C$_{16}$H$_{14}$IN$_{5}$ in No. 4 by r2SCAN+rVV10 → average QTAIM atomic volume of C 10.2 Å³, average QTAIM atomic volume of H 6.5 Å³, average QTAIM atomic volume of N 13.1 Å³, average QTAIM atomic volume of I 48.6 Å³